{"formula": "SnGeSi4", "sg": "P3m1", "case": "at 4 GPa", "xc": "PBEsol", "lowest optical phonon at the zone centre (negative if imaginary) [cm⁻¹]": 52.37, "mean lattice thermal conductivity at 300 K [W/(m K)]": 35.79, "lattice thermal conductivity across the c axis at 300 K [W/(m K)]": 40.84, "lattice thermal conductivity along the c axis at 300 K [W/(m K)]": 25.68, "mean lattice thermal conductivity at 300 K with a single isotope of each element [W/(m K)]": 40.14}
{"formula": "Ga2Cu3", "sg": "C2/m", "xc": "r²SCAN", "lowest optical phonon at the zone centre (negative if imaginary) [cm⁻¹]": 120.1}
{"formula": "Hf2WIn", "sg": "P4/mmm", "xc": "optB88-vdW", "lowest optical phonon at the zone centre (negative if imaginary) [cm⁻¹]": 93.18}
{"formula": "AlCa3O", "sg": "Pm-3m", "case": "-1% axial strain in the [110] direction", "xc": "HSE03", "lowest optical phonon at the zone centre (negative if imaginary) [cm⁻¹]": 151.4}
{"formula": "AlCdCuS3", "sg": "Cm", "case": "(001) in-plane biaxial strain of +1%", "xc": "PBEsol", "lowest optical phonon at the zone centre (negative if imaginary) [cm⁻¹]": 59.92}
{"formula": "ordered Ba1.5Sr0.5GeS4", "sg": "Pm", "case": "at the lattice parameters of Ba3SrGe2Se8", "xc": "PBEsol", "lowest optical phonon at the zone centre (negative if imaginary) [cm⁻¹]": -53.45, "mean electronic relative permittivity": 4.774, "long-wavelength refractive index (mean over directions)": 2.185}
{"formula": "SrHfO3 (strontium hafnium oxide)", "sg": "Cmcm", "xc": "r²SCAN", "lowest optical phonon at the zone centre (negative if imaginary) [cm⁻¹]": 57.87}
{"formula": "Na2ZnHfSeS3", "sg": "Cm", "xc": "PBEsol", "lowest optical phonon at the zone centre (negative if imaginary) [cm⁻¹]": 59.02, "mean electronic relative permittivity": 4.511, "long-wavelength refractive index (mean over directions)": 2.124}
{"formula": "CuGdO2", "sg": "P6_3/mmc", "xc": "HSE06", "lowest optical phonon at the zone centre (negative if imaginary) [cm⁻¹]": 31.28}
{"formula": "alpha-GeTe", "sg": "R3m", "case": "+1.5% shear strain between [0001] and [1-100]", "xc": "HSE06", "lowest optical phonon at the zone centre (negative if imaginary) [cm⁻¹]": 104.8}
{"formula": "Pd2TiTa", "sg": "P4mm", "xc": "r²SCAN", "lowest optical phonon at the zone centre (negative if imaginary) [cm⁻¹]": 129.6}
{"formula": "WZr2C2", "sg": "R3m", "xc": "PET-OMat-S (machine-learned potential)", "lowest optical phonon at the zone centre (negative if imaginary) [cm⁻¹]": 106.2}
{"formula": "ordered Sr0.5Ca0.5Se0.5Te0.5", "sg": "R3m", "xc": "PET-OMat-S+D3(BJ) (machine-learned potential)", "lowest optical phonon at the zone centre (negative if imaginary) [cm⁻¹]": 101.2}
{"formula": "Y2O2Se (yttrium oxyselenide)", "sg": "P-3m1", "xc": "r²SCAN", "lowest optical phonon at the zone centre (negative if imaginary) [cm⁻¹]": 139.3, "mean lattice thermal conductivity at 300 K [W/(m K)]": 15.23, "lattice thermal conductivity across the c axis at 300 K [W/(m K)]": 15.94, "lattice thermal conductivity along the c axis at 300 K [W/(m K)]": 13.80, "mean lattice thermal conductivity at 300 K with a single isotope of each element [W/(m K)]": 15.85}
{"formula": "Cs2GeCl2Br2", "sg": "I4/mmm", "xc": "LDA", "lowest optical phonon at the zone centre (negative if imaginary) [cm⁻¹]": 39.27}
{"formula": "AgCNS", "sg": "R3m", "xc": "PBEsol", "lowest optical phonon at the zone centre (negative if imaginary) [cm⁻¹]": 67.89}